DFT results

Crystal  Space group  System  Theory  Result
LiMnVI6  P312  -  r2SCAN+U+rVV10  volume 33.0 Å³/atom
VSO4  Cmcm  -  r2SCAN  volume 11.4 Å³/atom
CsAlSe2  C2/c, monoclinic  -  r2SCAN  calculated least direct gap 3.42 eV
Na2NiCoO4  P-1, triclinic  -  r2SCAN  formation energy -1.49 eV/atom
Y6NiIn2  Immm, orthorhombic  -  r2SCAN  magnetic moment 0.00 μB/atom
RbTcClF4  Ima2  -  r2SCAN  density 3.46 g/cm³; cohesive energy 4.11 eV/atom
CsRb4F5  C2/m, monoclinic  compare: mixture  PBEsol against the same mixture  energy in PBEsol above the mixture of its competing phases 37 meV per atom
Mn2FeF6  C2/m  -  r2SCAN+U  volume 12.5 Å³/atom
Ce2Rh3PtSi4  Ibam, orthorhombic  -  r2SCAN  volume 17.0 Å³/atom
RaTcI6  R-3m  -  r2SCAN+rVV10  formation energy -0.85 eV/atom
LiScZrO4  P21, monoclinic  -  r2SCAN  magnetic moment 0.00 μB/atom
Cr2MnC  Pnma, orthorhombic  -  PBE  density 7.42 g/cm³; energy above competing phases 7 meV/atom; cohesive energy 5.09 eV/atom; states at Fermi level 1.00 per eV per atom
BaCdS2  Pnma, orthorhombic  gap: G0W0, wavelength: 589, thickness: 500  an independent-particle absorption spectrum (r2SCAN+rVV10, shifted to G0W0's gap)  calculated height of the onset of absorption above the band gap 0.20 eV; refractive index at 589 nm 2.39; birefringence at 589 nm 0.018
rock-salt LaP  -  -  derived from VASP (BEEF-vdW) and from the RPA on formation and cohesion (on PBEsol's orbitals)  excess of the RPA's formation energy over the functional's -0.07 eV per atom
C14 W2Co3Si  -  -  r2SCAN  formation energy -0.17 eV/atom
Cs3Sc4S8  R-3m, rhombohedral  -  r2SCAN  volume 27.0 Å³/atom